Simulation summary

| formula | symmetry | system | method | remark | result |
|---|---|---|---|---|---|
| Co3Ni | P63/mmc | (0001) surface | RPBE | on (0001), O next to Co, H to Co and Ni | dissociative adsorption barrier of gas-phase H2O (RPBE) 0.89 eV; E_TS for H2O dissociation in RPBE 0.888 eV; final-state energy E_FS for H2O dissociation (adjacent fragments, RPBE) -0.19 eV |
| ReOs3 | P63/mmc | neutral Os vacancy, Os-rich | r2SCAN | - | formation energy 3.47 eV |